First-principles data

According to HSE06, N on O's site next to a vacancy of O in MgO (space group Fm-3m) (charge +2, spin 1/2, about C2 symmetry, nucleus: O with 6 Mg at 2.09 to 2.12 Å, 3.02 Å from the atom with the most spin, mean of 2 alike) has a ¹⁷O isotropic hyperfine coupling constant of -3.64 MHz, an axial component of the ¹⁷O hyperfine tensor, (A∥ − A_iso)/2 of -3.31 MHz, an oxygen-17 quadrupole coupling constant (QCC) of -0.27 MHz, a nuclear quadrupole coupling asymmetry η of 0.35, a local spin population from Voronoi analysis of 0.017 electrons and a s-projected spin magnetization within the atom's PAW sphere of 0.001 electrons. According to PBEsol on HSE06 geometries, an Ag dopant on a Ti site in rutile titania (space group P4_2/mnm) (charge 0, spin 1/2, about D2h symmetry, nucleus: O with 2 Ti at 1.89 to 1.90 Å and 1 Ag at 2.09 Å, 2.09 Å from the atom with the most spin, mean of 2 alike) (remark: this charge is never the stable one) has a ¹⁷O isotropic hyperfine coupling constant of -70.5 MHz, an axial component of the ¹⁷O hyperfine tensor, (A∥ − A_iso)/2 of -22.8 MHz, an oxygen-17 quadrupole coupling constant (QCC) of -4.77 MHz and a local spin population from Voronoi analysis of 0.155 electrons. At the HSE06 level, a W dopant on a Hf site neighboring a Ca dopant on a Hf site in monoclinic hafnium dioxide (space group P2_1/c) (charge +1, spin 1/2, about C1 symmetry, nucleus: O with 3 Hf at 2.04 to 2.19 Å, 2.8 Å from the atom with the most spin) (remark: this charge is never the stable one) shows a ¹⁷O isotropic hyperfine coupling constant of -7.61 MHz, an axial component of the ¹⁷O hyperfine tensor, (A∥ − A_iso)/2 of -6.80 MHz, a local spin population from Voronoi analysis of 0.038 electrons, a s-projected spin magnetization within the atom's PAW sphere of 0.001 electrons and a net p-electron spin within the atom's projector augmented-wave sphere of 0.035 electrons. At the DD-PBE0 on HSE06 geometries level, a W interstitial in corundum (aluminium oxide) (charge +2, spin 1, about S6 symmetry, nucleus: O with 4 Al at 1.86 to 1.97 Å, 4.26 Å from the atom with the most spin, mean of 6 alike) shows a ¹⁷O isotropic hyperfine coupling constant of -0.58 MHz, an axial component of the ¹⁷O hyperfine tensor, (A∥ − A_iso)/2 of -0.23 MHz, an oxygen-17 quadrupole coupling constant (QCC) of 2.22 MHz and a local spin population from Voronoi analysis of 0.002 electrons. At the HSE06 level, Zn on La's site in hexagonal La2O3 (space group P-3m1) (charge 0, spin 1/2, about Cs symmetry, nucleus: O with 1 Zn at 2.01 Å and 3 La at 2.43 to 2.53 Å, 3.11 Å from the atom with the most spin, mean of 2 alike) (remark: a lower, rearranged state exists) shows a ¹⁷O isotropic hyperfine coupling constant of -3.43 MHz, an axial component of the ¹⁷O hyperfine tensor, (A∥ − A_iso)/2 of -4.97 MHz, an oxygen-17 quadrupole coupling constant (QCC) of -2.82 MHz, a nuclear quadrupole coupling asymmetry η of 0.45, a local spin population from Voronoi analysis of 0.027 electrons and a s-projected spin magnetization within the atom's PAW sphere of 0.001 electrons. According to r2SCAN on HSE06 geometries, a Tc dopant on a Zr site in m-zirconium oxide (charge +1, spin 1, about C1 symmetry, nucleus: O with 1 Tc at 2.00 Å and 2 Zr at 2.10 to 2.11 Å, 2.0 Å from the atom with the most spin) (remark: in a test radical the isotropic part was over 25% off the all-electron value) has a ¹⁷O isotropic hyperfine coupling constant of -4.28 MHz and an axial component of the ¹⁷O hyperfine tensor, (A∥ − A_iso)/2 of -2.64 MHz. At the HSE06 level, a Co dopant on a Sn site in tetragonal rutile stannic oxide (charge -1, spin 2, about D2h symmetry, nucleus: O with 2 Sn at 2.03 to 2.04 Å and 1 Co at 2.04 Å, 2.04 Å from the atom with the most spin, mean of 4 alike) shows a ¹⁷O isotropic hyperfine coupling constant of -15.6 MHz, an axial component of the ¹⁷O hyperfine tensor, (A∥ − A_iso)/2 of -3.17 MHz, an oxygen-17 quadrupole coupling constant (QCC) of 5.72 MHz, a nuclear quadrupole coupling asymmetry η of 0.44, a local spin population from Voronoi analysis of 0.107 electrons and a s-projected spin magnetization within the atom's PAW sphere of 0.008 electrons. At the PBEsol on HSE06 geometries level, a missing O atom neighboring a Sc dopant on a Hf site in ordered Hf0.5Zr0.5O2 (space group Pc) (polar orthorhombic phase, Hf and Zr in alternate (001) planes, charge +2, spin 1/2, on the O site with 2 Hf and 1 Zr at a mean 2.11 Å, about C1 symmetry, nucleus: O with 2 Zr at 2.17 to 2.27 Å and 1 Sc at 2.24 Å, with the most spin) shows a ¹⁷O isotropic hyperfine coupling constant of -22.9 MHz, an axial component of the ¹⁷O hyperfine tensor, (A∥ − A_iso)/2 of -82.5 MHz, an oxygen-17 quadrupole coupling constant (QCC) of -8.26 MHz and a local spin population from Voronoi analysis of 0.556 electrons. At the r2SCAN on HSE06 geometries level, interstitial O neighboring a Hf dopant on a Ga site in monoclinic gallia (charge 0, spin 1/2, on the Ga site with 6 O at a mean 2.00 Å, about C1 symmetry, nucleus: O with 1 Ga at 2.00 Å, 2 O at 2.05 to 2.20 Å and 1 Hf at 2.08 Å, part of the defect and with the most spin) (remark: this charge is never the stable one; in a test radical the isotropic part was over 25% off the all-electron value) shows a ¹⁷O isotropic hyperfine coupling constant of -75.0 MHz and an axial component of the ¹⁷O hyperfine tensor, (A∥ − A_iso)/2 of -101 MHz. According to r2SCAN on HSE06 geometries, Ge on Y's site next to Ge on Y's site in cubic Y2O3 (space group Ia-3) (charge -1, spin 1/2, on the Y site with 6 O at a mean 2.28 Å and the Y site with 6 O at a mean 2.28 Å, about C1 symmetry, nucleus: O with 1 Ge at 1.78 Å and 2 Y at 2.22 to 2.50 Å, 1.78 Å from the atom with the most spin) (remark: this charge is never the stable one; in a test radical the isotropic part was over 25% off the all-electron value) has a ¹⁷O isotropic hyperfine coupling constant of -52.1 MHz and an axial component of the ¹⁷O hyperfine tensor, (A∥ − A_iso)/2 of -18.2 MHz. At the r2SCAN on HSE06 geometries level, a Zr dopant on a Si site neighboring a Sn dopant on a Si site in low quartz (silicon dioxide) (charge +1, spin 1/2, about C1 symmetry, nucleus: O with 1 Sn at 2.01 Å and 1 Zr at 2.33 Å, with the most spin) (remark: in a test radical the isotropic part was over 25% off the all-electron value) shows a ¹⁷O isotropic hyperfine coupling constant of -95.5 MHz and an axial component of the ¹⁷O hyperfine tensor, (A∥ − A_iso)/2 of -130 MHz. According to PBEsol on HSE06 geometries, a Tc dopant on a Ge site in rutile germanium oxide (space group P4_2/mnm) (charge 0, spin 3/2, about D2h symmetry, nucleus: O with 3 Ge at 1.87 to 1.92 Å, 3.46 Å from the atom with the most spin, mean of 4 alike) has a ¹⁷O isotropic hyperfine coupling constant of -2.71 MHz, an axial component of the ¹⁷O hyperfine tensor, (A∥ − A_iso)/2 of -0.34 MHz, an oxygen-17 quadrupole coupling constant (QCC) of 7.85 MHz and a local spin population from Voronoi analysis of 0.007 electrons. At the r2SCAN on HSE06 geometries level, Pd on Zn's site in wurtzite ZnO (space group P63mc) (charge 0, spin 1, about Cs symmetry, nucleus: O with 4 Zn at 1.98 to 2.00 Å, 3.06 Å from the atom with the most spin) (remark: in a test radical the isotropic part was over 25% off the all-electron value) shows a ¹⁷O isotropic hyperfine coupling constant of -6.22 MHz and an axial component of the ¹⁷O hyperfine tensor, (A∥ − A_iso)/2 of -1.37 MHz. At the PBEsol on HSE06 geometries level, an Al dopant on a Si site neighboring an Al dopant on a Si site in sinoite (disilicon dinitride oxide) (charge 0, spin 1, about C1 symmetry, nucleus: O with 2 Si at 1.61 to 1.64 Å, 4.54 Å from the atom with the most spin) shows a ¹⁷O isotropic hyperfine coupling constant of -3.10 MHz, an axial component of the ¹⁷O hyperfine tensor, (A∥ − A_iso)/2 of -2.36 MHz, an oxygen-17 quadrupole coupling constant (QCC) of -4.66 MHz and a local spin population from Voronoi analysis of 0.027 electrons. At the DD-PBE0 on HSE06 geometries level, a Si-on-Hf antisite defect neighboring a N dopant on an O site in hafnon (hafnium orthosilicate) (charge -2, spin 1/2, about C1 symmetry, nucleus: O with 2 Si at 1.65 to 1.79 Å and 1 Hf at 2.22 Å, 1.79 Å from the atom with the most spin) shows a ¹⁷O isotropic hyperfine coupling constant of -19.7 MHz, an axial component of the ¹⁷O hyperfine tensor, (A∥ − A_iso)/2 of -6.42 MHz, an oxygen-17 quadrupole coupling constant (QCC) of 3.99 MHz and a local spin population from Voronoi analysis of 0.036 electrons. According to r2SCAN on HSE06 geometries, Ir on Ti's site in tetragonal SrTiO3 (space group I4/mcm) (charge 0, spin 1/2, about C1 symmetry, nucleus: O with 1 Ir at 1.95 Å, 1 Ti at 2.00 Å and 3 Sr at 2.65 to 2.77 Å, 1.95 Å from the atom with the most spin) (remark: some of the distortion may be the host's own; in a test radical the isotropic part was over 25% off the all-electron value) has a ¹⁷O isotropic hyperfine coupling constant of -12.4 MHz and an axial component of the ¹⁷O hyperfine tensor, (A∥ − A_iso)/2 of -15.6 MHz.